DFT results

formula	space group	functional	result
Tl2Sc2SnSe6	C2/m	r2SCAN+rVV10	mean net atomic charge of Tl from Bader analysis 0.60 e; mean net atomic charge of Sc from Bader analysis 1.81 e; mean net atomic charge of Sn from Bader analysis 1.40 e; mean net atomic charge of Se from Bader analysis -1.04 e
Gd5Fe2B6	R-3m	r²SCAN	mean net atomic charge of Gd from Bader analysis 0.86 e; mean net atomic charge of Fe from Bader analysis -0.39 e; mean net atomic charge of B from Bader analysis -0.59 e
orthorhombic Pt3Co3Fe2	Pmmm, No. 47	r²SCAN	mean net atomic charge of Fe from Bader analysis 0.74 e; mean net atomic charge of Co from Bader analysis 0.33 e; mean net atomic charge of Pt from Bader analysis -0.82 e
monoclinic UTl2Li2Se4	C2/m, No. 12	r2SCAN+rVV10	mean net atomic charge of Li from Bader analysis 0.87 e; mean net atomic charge of Tl from Bader analysis 0.56 e; mean net atomic charge of U from Bader analysis 1.97 e; mean net atomic charge of Se from Bader analysis -1.21 e
Sc4NiIrCu2	R-3m	r²SCAN	mean net atomic charge of Sc from Bader analysis 1.53 e; mean net atomic charge of Ni from Bader analysis -1.62 e; mean net atomic charge of Ir from Bader analysis -2.31 e; mean net atomic charge of Cu from Bader analysis -1.10 e
tetragonal AgSc2Si2	P4/mbm, No. 127	r²SCAN	mean net atomic charge of Sc from Bader analysis 1.52 e; mean net atomic charge of Ag from Bader analysis -0.79 e; mean net atomic charge of Si from Bader analysis -1.13 e
Zr4AlGeC2	P-6m2	r²SCAN	mean net atomic charge of Zr from Bader analysis 1.62 e; mean net atomic charge of Al from Bader analysis -0.97 e; mean net atomic charge of Ge from Bader analysis -1.15 e; mean net atomic charge of C from Bader analysis -2.19 e
Y2MgCo9	R3m	r²SCAN	mean net atomic charge of Y from Bader analysis 1.59 e; mean net atomic charge of Mg from Bader analysis 1.54 e; mean net atomic charge of Co from Bader analysis -0.52 e
BeFeF5	Pnma	r2SCAN+U	mean net atomic charge of Be from Bader analysis 1.79 e; mean net atomic charge of Fe from Bader analysis 2.21 e; mean net atomic charge of F from Bader analysis -0.80 e
monoclinic SnAcKSe3	P21/m, No. 11	r2SCAN+rVV10	mean net atomic charge of K from Bader analysis 0.83 e; mean net atomic charge of Ac from Bader analysis 1.99 e; mean net atomic charge of Sn from Bader analysis 0.71 e; mean net atomic charge of Se from Bader analysis -1.17 e
monoclinic Zn2PtY8	C2/m, No. 12	r²SCAN	mean net atomic charge of Y from Bader analysis 1.05 e; mean net atomic charge of Pt from Bader analysis -3.32 e; mean net atomic charge of Zn from Bader analysis -2.53 e
SrIn2(P2O7)2	C2/c	r²SCAN	mean net atomic charge of Sr from Bader analysis 1.73 e; mean net atomic charge of In from Bader analysis 2.13 e; mean net atomic charge of P from Bader analysis 3.88 e; mean net atomic charge of O from Bader analysis -1.54 e
LaMg4Ag2	Cmmm	r²SCAN	mean net atomic charge of La from Bader analysis 1.51 e; mean net atomic charge of Mg from Bader analysis 0.77 e; mean net atomic charge of Ag from Bader analysis -2.30 e
triclinic C11H9AgClN3S	P-1, No. 2	r2SCAN+rVV10	mean net atomic charge of Ag from Bader analysis 0.46 e; mean net atomic charge of C from Bader analysis 0.28 e; mean net atomic charge of N from Bader analysis -1.33 e; mean net atomic charge of H from Bader analysis 0.09 e; mean net atomic charge of S from Bader analysis 0.28 e; mean net atomic charge of Cl from Bader analysis -0.66 e
monoclinic Ag3Mg9La	C2/m, No. 12	r²SCAN	mean net atomic charge of La from Bader analysis 1.07 e; mean net atomic charge of Mg from Bader analysis 0.99 e; mean net atomic charge of Ag from Bader analysis -3.25 e
Ba2Cu(AsO4)2	C2/m	r2SCAN+U	mean net atomic charge of Ba from Bader analysis 1.68 e; mean net atomic charge of Cu from Bader analysis 1.24 e; mean net atomic charge of As from Bader analysis 2.77 e; mean net atomic charge of O from Bader analysis -1.27 e
tetragonal Sn2La4C	I4/mmm, No. 139	r²SCAN	mean net atomic charge of La from Bader analysis 1.47 e; mean net atomic charge of Sn from Bader analysis -1.96 e; mean net atomic charge of C from Bader analysis -1.96 e
orthorhombic PtNiMg2	Cmmm, No. 65	r²SCAN	mean net atomic charge of Mg from Bader analysis 1.59 e; mean net atomic charge of Ni from Bader analysis -1.11 e; mean net atomic charge of Pt from Bader analysis -2.08 e
ZrPdGa	P63/mmc	r²SCAN	mean net atomic charge of Zr from Bader analysis 1.42 e; mean net atomic charge of Pd from Bader analysis -1.17 e; mean net atomic charge of Ga from Bader analysis -0.25 e
orthorhombic AlPd2Ca6	Immm, No. 71	r²SCAN	mean net atomic charge of Ca from Bader analysis 1.16 e; mean net atomic charge of Pd from Bader analysis -2.47 e; mean net atomic charge of Al from Bader analysis -2.01 e
monoclinic PtNb3Ta6	P21/m, No. 11	r²SCAN	mean net atomic charge of Ta from Bader analysis 0.22 e; mean net atomic charge of Nb from Bader analysis 0.16 e; mean net atomic charge of Pt from Bader analysis -1.82 e
orthorhombic SnInCo	Fddd, No. 70	r²SCAN	mean net atomic charge of Co from Bader analysis -0.37 e; mean net atomic charge of In from Bader analysis 0.27 e; mean net atomic charge of Sn from Bader analysis 0.10 e
monoclinic InNa3Sb2	P21/c, No. 14	r2SCAN+rVV10	mean net atomic charge of Na from Bader analysis 0.82 e; mean net atomic charge of In from Bader analysis 0.35 e; mean net atomic charge of Sb from Bader analysis -1.40 e
monoclinic Hf2Se3	Cc, No. 9	r²SCAN	mean net atomic charge of Hf from Bader analysis 1.83 e; mean net atomic charge of Se from Bader analysis -1.22 e